| Compound | Space group | Method | E_f [eV per atom] |
|---|---|---|---|
| BaCo2O4 | C2 | r²SCAN+U | -1.71 |
| AgCoF5 | C2/c | r²SCAN+U | -1.79 |